First-principles data

adsorbed CHCHCCHCHC on Rh(100) by rev-vdW-DF2 => net Bader charge of the adsorbate -0.74 e, Δφ on adsorption at 1.16 nm² per adsorbate -0.68 eV, largest harmonic frequency of the adsorbed species 3057 cm⁻¹